Simulation summary

MgSc3Zr2 (space group P4/mmm) / DFT-r2SCAN / quadrupole coupling size (Zr) 4.42 MHz / highest NQR line (Zr) 1.33 MHz
NbMnRuIr (space group F-43m) / DFT-r2SCAN / interband ε2 (3 eV) 33 / interband ε2 (5 eV) 12